Computed values

* C4H16B2N2 [P-1]: r²SCAN+rVV10 shifted to the HSE06 gap static refractive index n(0) 1.57, high-frequency relative permittivity 2.45, refractive index at 589 nm 1.58, double refraction at long wavelengths 0.010, birefringence value (Δn) at λ = 589 nm 0.010, reciprocal dispersive power 67